Computed values

formula & case & functional & Al-P Wiberg bond order (bond to the leaving group) & intrinsic atomic orbital charge on the central Al [e] & intrinsic atomic orbital charge on the leaving P [e] \\
\hline
intermediate in the aqueous cleavage of the Al-P bond of AlCl2(H2O)-PH2 (a cluster model of AlP) by water & 3 further explicit waters, in pure water, hydrolysis; at this point: with the bond whole and no new group other than water on the metal & ωB97M-V/SMD//B3LYP-D4 & 0.43 & 1.11 & 0.22 \\